Calculated properties

Within HSE06, a silicon interstitial (Siᵢ) in quartz (silicon dioxide) in P3₂21, #154 (net magnetization 0 μB (q = +4), 1 μB (q = +3), metastable geometry for q = +3) (remark: one charge is never the lowest (negative U); an unsure charge correction; from an extrapolated curve; such values missed their lab check) is found to have an energy released on relaxing charge state +3 from the equilibrium geometry of charge state +4 to its own of 3.19 eV.